Computed values

single Au adatom at an A step (with a square microfacet) of Rh(111) | transition-state theory on RPBE with PBEsol's prefactor (remark: the same calculation in r2SCAN+rVV10 missed its lab check on barriers) | rate per path of descending the step by a hop (25 °C) 1.8e+09 s⁻¹ | rate per path of descending the step by a hop (100 °C) 6.6e+09 s⁻¹ | rate per path of descending the step by a hop (250 °C) 2.9e+10 s⁻¹
single Ta adatom at an A step (with a square microfacet) of Pd(111) | transition-state theory on RPBE with PBEsol's prefactor (remark: the same calculation in r2SCAN+rVV10 missed its lab check on barriers; the adatom is metastable, as it's lower once it enters or rearranges the surface; the slab's magnetism may be an artefact) | rate per path of descending the step by a hop (25 °C) 5.2e-18 s⁻¹ | rate per path of descending the step by a hop (100 °C) 4.6e-12 s⁻¹ | rate per path of descending the step by a hop (250 °C) 2.8e-05 s⁻¹ | rate per path of descending the step by a hop (400 °C) 0.16 s⁻¹
single Bi adatom at an A step (with a square microfacet) of Cu(111) | transition-state theory on RPBE with r2SCAN+rVV10's prefactor (remark: the same calculation in r2SCAN+rVV10 missed its lab check on barriers) | rate per path of descending the step by a hop (25 °C) 710 s⁻¹ | rate per path of descending the step by a hop (100 °C) 48000 s⁻¹ | rate per path of descending the step by a hop (250 °C) 5.9e+06 s⁻¹ | rate per path of descending the step by a hop (400 °C) 8.4e+07 s⁻¹
single Sb adatom at an A step (with a square microfacet) of Zn(0001) | transition-state theory on RPBE with r2SCAN+rVV10's prefactor (remark: the same calculation in r2SCAN+rVV10 missed its lab check on barriers; only a scale, as the barrier is under 3 kT) | rate per path of descending the step by a hop (100 °C) 1.6e+11 s⁻¹ | rate per path of descending the step by a hop (250 °C) 3.4e+11 s⁻¹ | rate per path of descending the step by a hop (400 °C) 5.2e+11 s⁻¹
stepped V(110) surface with a single W adatom at a close-packed step | transition-state theory on r2SCAN+rVV10 with PBEsol's prefactor (remark: this method missed its lab check on barriers; the adatom is metastable, as it's lower once it enters or rearranges the surface) | rate per path of descending the step by a hop (25 °C) 1.8e-24 s⁻¹ | rate per path of descending the step by a hop (100 °C) 3.5e-17 s⁻¹ | rate per path of descending the step by a hop (250 °C) 6.8e-09 s⁻¹ | rate per path of descending the step by a hop (400 °C) 0.00027 s⁻¹
single Co adatom at an A step (with a square microfacet) of Os(0001) | transition-state theory on RPBE with r2SCAN+rVV10's prefactor (remark: the same calculation in r2SCAN+rVV10 missed its lab check on barriers) | rate per path of descending the step by a hop (25 °C) 15000 s⁻¹ | rate per path of descending the step by a hop (100 °C) 720000 s⁻¹ | rate per path of descending the step by a hop (250 °C) 5.7e+07 s⁻¹ | rate per path of descending the step by a hop (400 °C) 6.5e+08 s⁻¹
a single Rh adatom at an A step (with a square microfacet) of Ni(111) | transition-state theory on r2SCAN+rVV10 with RPBE's prefactor (remark: this method missed its lab check on barriers) | rate per path of descending the step by a hop (25 °C) 1.6 s⁻¹ | rate per path of descending the step by a hop (100 °C) 430 s⁻¹ | rate per path of descending the step by a hop (250 °C) 260000 s⁻¹ | rate per path of descending the step by a hop (400 °C) 8.9e+06 s⁻¹
a single Cu adatom at a B step (with a triangular microfacet) of Ti(0001) | transition-state theory on RPBE with PBEsol's prefactor (remark: the same calculation in r2SCAN+rVV10 missed its lab check on barriers) | rate per path of descending the step by a hop (25 °C) 2.8 s⁻¹ | rate per path of descending the step by a hop (100 °C) 670 s⁻¹ | rate per path of descending the step by a hop (250 °C) 350000 s⁻¹ | rate per path of descending the step by a hop (400 °C) 1.1e+07 s⁻¹
stepped Ta(110) surface with a single Al adatom at a close-packed step | transition-state theory on PBEsol (remark: the same calculation in r2SCAN+rVV10 missed its lab check on barriers) | rate per path of descending the step by a hop (25 °C) 0.0021 s⁻¹ | rate per path of descending the step by a hop (100 °C) 2.6 s⁻¹ | rate per path of descending the step by a hop (250 °C) 8800 s⁻¹ | rate per path of descending the step by a hop (400 °C) 800000 s⁻¹